Computed values

- Ba2 O6 Sn1 Ti1 (P4/mmm), P = 4 GPa: MS2 (remark: doubtful) mean electron mass 0.70 m_e
- Bi3 Ca2 Mg4 P1 (Cm): DFT-LDA mean electron mass 0.09 m_e
- Ga1 Gd1 O3 (R3c): PBE+U mean electron mass 0.42 m_e
- Bi1 Sb1 Te3, 2D sheet, +3% in-plane biaxial strain: PBE+D3(BJ) mean electron mass 0.09 m_e
- Hf1 Mg2 O6 Pb1 (Amm2): DFT-LDA mean electron mass 0.41 m_e
- F6 Li1 P1 (R$\bar{3}$), biaxially strained by +1% in the (0001) plane: mBJ mean electron mass 1.62 m_e
- Al2 Te3 (Cc): DFT (PBEsol) (remark: doubtful) mean electron mass 0.40 m_e
- SnGe2SiO8 (C2/m), +1% uniaxial strain along [001]: PBE+D3(BJ) mean electron mass 0.25 m_e
- chalcopyrite LiGaTe$_{2}$: DFT (PBEsol) (remark: doubtful) mean electron mass 0.50 m_e
- Ge1 I3 Tl1 (R3m), uniaxial [0001] strain of +1.6%, laterally clamped: r2SCAN meta-GGA mean electron mass 0.35 m_e
- Mo1 S2 Te2 W1 (Cm), biaxially strained by +1.5% in the (100) plane: DFT-LDA mean electron mass 0.53 m_e
- Ag1 Li1 S1 (F$\bar{4}$3m): DFT (PBEsol) mean electron mass 0.10 m_e
- Mo1 Se2 Te2 W1 (Imm2), uniaxial [001] strain of +3%, laterally clamped: DFT (PBE) mean electron mass 0.59 m_e
- Lu1 Nb1 O4 (P2$_{1}$): DFT (PBEsol) mean electron mass 1.76 m_e
- Ga1 In1 O3 (Cm), -0.8% axial strain in the [001] direction: DFT (PBEsol) mean electron mass 0.18 m_e
- Ba2 O6 Sn1 Zr1 (P4/mmm): RPBE mean electron mass 0.38 m_e
- ordered Hf$_{0.75}$Zr$_{0.25}$O$_{2}$ (P$\bar{4}$m2): TPSS mean electron mass 1.02 m_e
- Mn2 O7 Ta2 (Fd$\bar{3}$m), under biaxial strain of +1.6% in the (001) plane, other dimensions fixed: DFT (PBE) (remark: not the ground state) mean electron mass 0.39 m_e
- C2 Na1 O6 Y1 (C2): DFT (PBE) (remark: doubtful) mean electron mass 2.07 m_e
- In5 N8 Y3 (Cmm2), biaxially strained by -1.2% in the (001) plane: rVV10 mean electron mass 0.18 m_e
- alpha-NaOH (Cmcm), -0.5% uniaxial strain along [100]: DFT (PBE) mean electron mass 0.50 m_e
- Ag5 Cl2 P1 S4 (Amm2): r2SCAN meta-GGA mean electron mass 0.26 m_e
- GaAl2PAs2 (Cm), -1.5% biaxial strain in the (001) plane: DFT (PBEsol) mean electron mass 0.33 m_e
- GeSi5N8 (I-4): DFT-LDA mean electron mass 0.64 m_e
- Al2AsSb (Pmn21), -3% uniaxial strain along [010]: DFT (PBEsol) mean electron mass 0.33 m_e
- Hf1 N8 Si5 (I$\bar{4}$): r2SCAN meta-GGA mean electron mass 0.45 m_e
- Bi1 I3, 2D sheet: r2SCAN meta-GGA mean electron mass 0.48 m_e
- LiAgP2S6 (C2), -1.5% biaxial strain in the (010) plane: PW91 mean electron mass 1.86 m_e
- Li1 Na1 Nb2 O6 (R3): DFT (PBEsol) mean electron mass 1.20 m_e
- ScAsO4 (I-4): DFT (PBEsol) (remark: doubtful) mean electron mass 1.91 m_e
- Cd1 Hg1 Te3 Zn1 (Imm2): revTPSS mean electron mass 0.05 m_e
- ordered Zr$_{0.6}$Hf$_{0.4}$O$_{2}$ (C2/m), at the lattice parameters of Zr$_{3}$Ti$_{2}$O$_{10}$: DFT-LDA mean electron mass 0.73 m_e